Calculated properties

crystal  system  method  remark  ¹⁷O quadrupole coupling constant (C_Q) [MHz]  electric-field-gradient (EFG) asymmetry η
amorphous InGaZnO4  O atom (bonded to 3 Ga; 2.84 Å from the defect) at interstitial H (charge -1; as H on metal; nearest metals In at 1.9 Å, In at 1.9 Å, Ga at 2.8 Å, Ga at 2.8 Å and Zn at 3.2 Å)  r2SCAN meta-GGA  such values missed their lab check; a learned potential made the glass; usually not the lowest form at this charge; includes a lasting rearrangement of the glass  6.37  0.19